triclinic NaBeBO3 [P-1, no. 2] by r²SCAN shifted to the HSE06 gap -> direct optical absorption onset E_onset at 1 μm⁻¹ 7.82 eV, calculated absorption threshold measured from the band-gap energy 1.17 eV, direct optical absorption onset E_onset at 10 μm⁻¹ 8.74 eV, α at 589 nm (direct transitions only) 0.00 per μm, ideal solar conversion efficiency of a 0.5 micron thick PV cell without phonon-assisted absorption 0.0 %
monoclinic potassium silver bromide K5AgBr6 [C2/m, no. 12] by r²SCAN+rVV10 shifted to the HSE06 gap -> direct optical absorption onset E_onset at 1 μm⁻¹ 5.22 eV, calculated absorption threshold measured from the band-gap energy 0.82 eV, direct optical absorption onset E_onset at 10 μm⁻¹ 5.88 eV, α at 589 nm (direct transitions only) 0.00 per μm, ideal solar conversion efficiency of a 0.5 micron thick PV cell without phonon-assisted absorption 0.0 %
monoclinic Rb2B2Se7 [C2/c, no. 15] by r²SCAN+rVV10 shifted to the HSE06 gap -> direct optical absorption onset E_onset at 1 μm⁻¹ 3.06 eV, calculated absorption threshold measured from the band-gap energy 0.25 eV, direct optical absorption onset E_onset at 10 μm⁻¹ 3.31 eV, α at 589 nm (direct transitions only) 0.00 per μm, ideal solar conversion efficiency of a 0.5 micron thick PV cell without phonon-assisted absorption 3.7 %
trigonal lanthanum indium tungsten oxide LaInWO6 [P-31c, no. 163] by r²SCAN shifted to the HSE06 gap -> direct optical absorption onset E_onset at 1 μm⁻¹ 4.32 eV, calculated absorption threshold measured from the band-gap energy 0.17 eV, direct optical absorption onset E_onset at 10 μm⁻¹ 4.67 eV, α at 589 nm (direct transitions only) 0.00 per μm, ideal solar conversion efficiency of a 0.5 micron thick PV cell without phonon-assisted absorption 0.0 %
K2FeF5·H2O [C2/c] by r²SCAN+U shifted to the HSE06 gap -> direct optical absorption onset E_onset at 1 μm⁻¹ 5.52 eV, calculated absorption threshold measured from the band-gap energy 0.39 eV, direct optical absorption onset E_onset at 10 μm⁻¹ 6.38 eV, α at 589 nm (direct transitions only) 0.00 per μm, ideal solar conversion efficiency of a 0.5 micron thick PV cell without phonon-assisted absorption 0.0 %
Rb2NpO2F4 [C2/m] by r²SCAN shifted to the HSE06 gap -> direct optical absorption onset E_onset at 1 μm⁻¹ 6.42 eV, calculated absorption threshold measured from the band-gap energy 2.21 eV, direct optical absorption onset E_onset at 10 μm⁻¹ 6.61 eV, α at 589 nm (direct transitions only) 0.00 per μm, ideal solar conversion efficiency of a 0.5 micron thick PV cell without phonon-assisted absorption 0.0 %
orthorhombic barium holmium oxide BaHo2O4 [Pnma, no. 62] by r²SCAN shifted to the HSE06 gap (remark: 4f levels left out) -> direct optical absorption onset E_onset at 1 μm⁻¹ 5.39 eV, calculated absorption threshold measured from the band-gap energy 0.62 eV, direct optical absorption onset E_onset at 10 μm⁻¹ 6.54 eV, α at 589 nm (direct transitions only) 0.00 per μm, ideal solar conversion efficiency of a 0.5 micron thick PV cell without phonon-assisted absorption 0.0 %
triclinic C14H14IN3O3S [P-1, no. 2] by r²SCAN+rVV10 shifted to the HSE06 gap -> direct optical absorption onset E_onset at 1 μm⁻¹ 4.23 eV, calculated absorption threshold measured from the band-gap energy 0.62 eV, direct optical absorption onset E_onset at 10 μm⁻¹ 4.34 eV, α at 589 nm (direct transitions only) 0.00 per μm, ideal solar conversion efficiency of a 0.5 micron thick PV cell without phonon-assisted absorption 0.3 %